First-principles data

Calculations on the (112̄0) ordered Zr₀.₇₅Ti₀.₂₅Ta₄N₆ surface [P312] with r²SCAN yield a surface energy per unit area of 2.42 J m⁻².
With r²SCAN, we obtain for the (101̄2) PdAl₃O₆H₂ surface [P3̄m1] a surface energy per unit area of 1.11 J m⁻².